tetragonal diiron boride, (101) face, thickness t = 6.4 Å by PET-OMat-S (machine-learned potential) => specific surface energy 2.7 J/m2
VPt2S3Se3 (space group Cm), sheet, 2 layers by HSE06+D3(BJ) => net spin moment 0.1 Bohr magnetons per atom